Calculated properties

compound  space group  functional  heat of formation [eV atom⁻¹]  observed
trigonal Sc$_{5}$S$_{4}$Cl$_{2}$  #164  DFT-r2SCAN  -2.15  -
tetragonal hafnium monoboride  #141  DFT-r2SCAN  -0.73  HfB (phase not stated): formation enthalpy -47 kcal/mol (298 K)
tetragonal Zr$_{4}$YC$_{4}$O  #87  DFT-r2SCAN  -1.40  -
rhombohedral Bi$_{3}$Ba$_{4}$SiO$_{12}$  #148  DFT-r2SCAN  -2.18  -
trigonal SnAu$_{3}$KSi$_{2}$Te$_{6}$  #149  r²SCAN+rVV10  -0.20  -
monoclinic Al$_{2}$CuSi$_{2}$As$_{5}$  #5  DFT-r2SCAN  -0.30  -
monoclinic CrPdF$_{5}$  #15  r²SCAN+U  -2.29  -
rhombohedral MgAs$_{2}$Te$_{2}$Se$_{2}$  #166  vdW-DF-cx  -0.39  -
hexagonal MoW$_{7}$Te$_{16}$  #187  DFT-HSE06  -0.16  -
orthorhombic Ga$_{4}$Se$_{3}$  #58  vdW-DF-cx  -0.43  -
rock-salt ThGe  -  DFT-r2SCAN  -0.91  -
tetragonal cadmium thioindate  #111  DFT-r2SCAN  -0.77  -
orthorhombic Ti$_{2}$LuLiO$_{6}$  #62  DFT-r2SCAN  -3.35  -
cubic Cr$_{6}$V$_{6}$Ge$_{3}$Si  #205  DFT-r2SCAN  -0.27  -
trigonal Ge$_{2}$Se$_{3}$  #164  vdW-DF-cx  -0.23  -
rhombohedral GeSb$_{2}$Se$_{4}$  #160  r²SCAN+rVV10  -0.23  -